Simulation summary

At the hybrid DFT (HSE06) level, monoclinic barium bismuthate in C2/m shows a calculated bandgap of 0.68 eV.

At the hybrid DFT (HSE06) level, BaMn2Ti2O7 in Imm2 shows a calculated bandgap of 3.00 eV.

According to hybrid DFT (HSE06), KTl2Np3S8 in R3m has a calculated bandgap of 0.00 eV.

According to r2SCAN+rVV10, TlBi2 in P6/mmm has a calculated bandgap of 0.00 eV. As measured, it has a band gap of 0 eV (a metal, no gap).

According to r2SCAN+rVV10, KSr2ScCl8 in P2/m has a calculated bandgap of 4.11 eV.

At the hybrid DFT (HSE06) level, Cs2SrCoF6 in Fm-3m shows a calculated bandgap of 5.13 eV.

According to DFT (r2SCAN), Sr2CuIO6 in I4/m has a calculated bandgap of 0.00 eV.

According to hybrid DFT (HSE06), BaPb2F6 in C2/m has a calculated bandgap of 5.14 eV.

According to hybrid DFT (HSE06), Cr3Nb6O11 in P-3m1 has a calculated bandgap of 0.00 eV.

At the r2SCAN+rVV10 level, HgIn2Se3S in P1 shows a calculated bandgap of 1.10 eV.

At the hybrid DFT (HSE06) level, MgHfAs2 in R-3m shows a calculated bandgap of 0.00 eV.

According to hybrid DFT (HSE06), Cs2BaZn3F12 in R-3m has a calculated bandgap of 0.00 eV.

According to GW (G₀W₀@r2SCAN), gold(III) phosphate in C2/c has a calculated bandgap of 4.26 eV.

At the hybrid DFT (HSE06) level, La5CuTi2O7S5 in Pnma shows a calculated bandgap of 2.44 eV. Experiment gives it a band gap of 1.9 eV.

At the hybrid DFT (HSE06) level, ZnTe2O5 in Pbcn shows a calculated bandgap of 3.34 eV.

At the hybrid DFT (HSE06) level, BaPtP2 in Cm shows a calculated bandgap of 0.25 eV.

According to DFT (r2SCAN), NaLi2AsS4 in I-42m has a calculated bandgap of 2.25 eV.

At the DFT (r2SCAN) level, KCuF6 in C2/m shows a calculated bandgap of 0.99 eV.

At the hybrid DFT (HSE06) level, C9H10ClN3O5Ru in P-1 shows a calculated bandgap of 3.57 eV.

At the hybrid DFT (HSE06) level, La4N2Te2S in C2/m shows a calculated bandgap of 1.22 eV.

At the DFT (r2SCAN) level, Pt4AgZn5 in P4/mmm shows a calculated bandgap of 0.00 eV.

At the DFT (r2SCAN) level, FePd12Al3 in P4/mmm shows a calculated bandgap of 0.00 eV.

According to hybrid DFT (HSE06), WSi2O6 in C2/c has a calculated bandgap of 1.72 eV.

According to hybrid DFT (HSE06), C18H12N2O2Pt in P21/c has a calculated bandgap of 2.26 eV.